r2SCAN+rVV10 with independent particles and r2SCAN+rVV10's gap, where absorption reaches 1 per μm gives BiSBr [C2/m] (remark: by direct transitions alone, 0.49 eV above the indirect gap) a photon energy at α = 1 × 10⁴ cm⁻¹ of 2.20 eV. an independent-particle absorption spectrum (r2SCAN, shifted to HSE06's gap) predicts that Hg2PdF4 [Immm] has a photon energy at α = 1 × 10⁴ cm⁻¹ of 2.91 eV, an electronic contribution to the relative permittivity at the independent-particle level of 3.87 and a theoretical blueshift of the optical absorption onset from the electronic band gap of 0.00 eV. r2SCAN with independent particles and HSE06's gap, where absorption reaches 1 per μm predicts that Sr3WN4 [P-421c] (remark: by direct transitions alone, 0.18 eV above the indirect gap) has a photon energy at α = 1 × 10⁴ cm⁻¹ of 3.39 eV. r2SCAN with independent particles and HSE06's gap, where absorption reaches 1 per μm predicts that ThSeS [Pnma] (gap: HSE06, wavelength: 589, thickness: 500) has a photon energy at α = 1 × 10⁴ cm⁻¹ of 2.30 eV. r2SCAN+rVV10 with independent particles and r2SCAN+rVV10's gap, where absorption reaches 1 per μm predicts that ZnIn2Te4 [I-4] has a photon energy at α = 1 × 10⁴ cm⁻¹ of 1.45 eV. r2SCAN+rVV10 with independent particles and HSE06's gap, where absorption reaches 1 per μm gives CuGa2Se3I [Cm] (remark: 0.34 eV above the gap) a photon energy at α = 1 × 10⁴ cm⁻¹ of 1.96 eV. r2SCAN+rVV10 with independent particles and HSE06's gap, where absorption reaches 1 per μm gives Si2ICl [P3m1] a photon energy at α = 1 × 10⁴ cm⁻¹ of 1.77 eV. r2SCAN+rVV10 with independent particles and G0W0's gap, where absorption reaches 1 per μm gives TaNbTe2I2 [Cm] (gap: G0W0, wavelength: 1064, thickness: 500) (remark: by direct transitions alone, 0.03 eV above the indirect gap) a photon energy at α = 1 × 10⁴ cm⁻¹ of 0.90 eV. r2SCAN with independent particles and HSE06's gap, where absorption reaches 1 per μm gives CaZnBeN2 [Fmmm] (remark: by direct transitions alone, 0.33 eV above the indirect gap) a photon energy at α = 1 × 10⁴ cm⁻¹ of 3.38 eV. an independent-particle absorption spectrum (r2SCAN, shifted to HSE06's gap) gives Na4BeAs2 [R-3m] (remark: by direct transitions alone, 0.83 eV above the indirect gap) a photon energy at α = 1 × 10⁴ cm⁻¹ of 2.10 eV. r2SCAN+rVV10 with independent particles and HSE06's gap, where absorption reaches 1 per μm predicts that K2ZnTe2 [Ibam] (remark: by direct transitions alone, 0.41 eV above the indirect gap) has a photon energy at α = 1 × 10⁴ cm⁻¹ of 3.31 eV. r2SCAN with independent particles and HSE06's gap, where absorption reaches 1 per μm predicts that Ta3N5 [Cmcm] (remark: by direct transitions alone, 0.22 eV above the indirect gap) has a photon energy at α = 1 × 10⁴ cm⁻¹ of 2.48 eV. r2SCAN+rVV10 with independent particles and HSE06's gap, where absorption reaches 1 per μm gives Na4CdP2 [R-3m] (remark: by direct transitions alone, 0.54 eV above the indirect gap) a photon energy at α = 1 × 10⁴ cm⁻¹ of 2.00 eV. r2SCAN+rVV10 with independent particles and HSE06's gap, where absorption reaches 1 per μm gives alpha-GaTe (gap: HSE06, wavelength: 589, thickness: 500) (remark: by direct transitions alone, 0.30 eV above the indirect gap) a photon energy at α = 1 × 10⁴ cm⁻¹ of 1.98 eV. r2SCAN+rVV10 with independent particles and HSE06's gap, where absorption reaches 1 per μm gives Si2P4O3F2 [P-1] (remark: by direct transitions alone, 0.04 eV above the indirect gap) a photon energy at α = 1 × 10⁴ cm⁻¹ of 1.44 eV. r2SCAN+rVV10 with independent particles and HSE06's gap, where absorption reaches 1 per μm gives Rb2Zn2AsP [P-6m2] a photon energy at α = 1 × 10⁴ cm⁻¹ of 1.24 eV. r2SCAN with independent particles and HSE06's gap, where absorption reaches 1 per μm predicts that scrutinyite-type SnO2 (gap: HSE06, wavelength: 589, thickness: 500) has a photon energy at α = 1 × 10⁴ cm⁻¹ of 3.28 eV. r2SCAN with independent particles and rev-vdW-DF2's gap, where absorption reaches 1 per μm gives InGa3Se2S2 [P3m1] a photon energy at α = 1 × 10⁴ cm⁻¹ of 1.33 eV. r2SCAN with independent particles and HSE06's gap, where absorption reaches 1 per μm predicts that Na2SnI4 [P-1] (gap: HSE06, wavelength: 589, thickness: 500) (remark: by direct transitions alone, 0.03 eV above the indirect gap) has a photon energy at α = 1 × 10⁴ cm⁻¹ of 2.45 eV. r2SCAN with independent particles and HSE06's gap, where absorption reaches 1 per μm predicts that Mg2ZnP2 [P3m1] (remark: by direct transitions alone, 0.70 eV above the indirect gap) has a photon energy at α = 1 × 10⁴ cm⁻¹ of 2.35 eV. r2SCAN+rVV10 with independent particles and HSE06's gap, where absorption reaches 1 per μm predicts that Cs2Pd3S4 [Fmmm] (remark: by direct transitions alone, 0.14 eV above the indirect gap) has a photon energy at α = 1 × 10⁴ cm⁻¹ of 2.49 eV. r2SCAN with independent particles and G0W0's gap, where absorption reaches 1 per μm predicts that CrVO4-type InPO4 (remark: by direct transitions alone, 1.62 eV above the indirect gap) has a photon energy at α = 1 × 10⁴ cm⁻¹ of 7.26 eV. r2SCAN with independent particles and HSE06's gap, where absorption reaches 1 per μm predicts that TlLaSe4 [P4/n] (gap: HSE06, wavelength: 589, thickness: 500) (remark: by direct transitions alone, 0.73 eV above the indirect gap) has a photon energy at α = 1 × 10⁴ cm⁻¹ of 2.20 eV. r2SCAN with independent particles and HSE06's gap, where absorption reaches 1 per μm predicts that BaSn2Te2S [Pm] (gap: HSE06, wavelength: 589, thickness: 500) has a photon energy at α = 1 × 10⁴ cm⁻¹ of 0.80 eV.